DFT results

PBE+D3(BJ) run on WSeS (P-6m2), P substituting for S (site 2 of 2), 1 in 12 finished: lattice constant a = 3.221 Å, lattice constant c = 24.73 Å, mean distance from the doped site to its 3 nearest neighbours = 2.436 Å, change in volume per atom = -0.449 %
PBE run on Cd3Zn3S4Se2 (P3m1), Al substituting for Zn (next to 4 S), 1 in 9 (remark: doubtful: the moment doesn't fit the electron count, so bands are partly filled on this k-mesh) finished: calculated widest gap near the Fermi level = 0.507 eV, calculated gap between filled and empty levels = 0.000 eV
LDA run on MoSeTe (R3m), sheet, 2 layers finished: cleavage energy = 0.3 J/m2
PBEsol run on NbWC2 (P4/mmm), (110) surface, 6.6 Å film finished: mean distance to the nearest neighbour = 2.122 Å, distance between the film's outermost nuclei = 4.565 Å, shortest distance between two atoms = 2.022 Å
LDA run on KRbAgAlF6 (F-43m) (remark: doubtful) finished: hole mass (harmonic mean over directions) = 5.376 m_e, highest zone-centre vibration of the computed cell = 587.5 cm⁻¹
PBE run on scandium indium aluminum nitride Sc3InAl2N6 (P3m1), neutral v_N (site 4 of 6), 48-atom cell, from the pure elements (remark: doubtful: it includes the strain energy of another functional's geometry) finished: defect formation energy = 1.6 eV
PBEsol run on rhodium silicide Rh3Si2 (P-3m1), Co_Rh (12-fold site), 1 in 18 finished: substitution energy = 0.8 eV
PBE+rVV10L run on NbSeTe (P-3m1), 2D slab, 3 layers finished: density of states within about 0.2 eV of the Fermi level = 1.006 states/eV per atom
r2SCAN run on W4Mo intermetallic (Fmmm) finished: density of states within about 0.2 eV of the Fermi level = 0.417 states/eV per atom
PBEsol run on δ-Ni2Si, neutral Si_Ni (site 1 of 2), 24-atom cell finished: density of states within about 0.4 eV of the Fermi level = 0.406 states/eV per atom
LDA run on beta-NiAl(110) surface, 18.2 Å film finished: density of states within about 0.2 eV of the Fermi level = 0.452 states/eV per atom
PBE+D3(BJ) run on CdCu3O4 (P3m1), neutral O vacancy (site 3 of 4), 32-atom cell finished: density of states within about 0.4 eV of the Fermi level = 0.821 states/eV per atom
PBE run on PtNiSi2 (Pmn21) finished: volume = 14 Å³/atom
rSCAN run on ZrTe2 (P-3m1), sheet, 1 layer (remark: doubtful: it includes the strain energy of another functional's geometry) finished: energy of formation = -1.0 eV/atom
optB86b-vdW run on hafnium tantalum selenide HfTaSe4 (P2/m), 2D slab, 2 layers finished: work function = 5.0 eV
LDA run on Ti2Te2P (R-3m) finished: density of states within about 0.2 eV of the Fermi level = 0.463 states/eV per atom